First-principles data

| crystal | symmetry | method | lowest zone-centre optic mode frequency (negative when imaginary) [cm-1] |
|---|---|---|---|
| monoclinic SiO2 | No. 9 | PBEsol | 40.70 |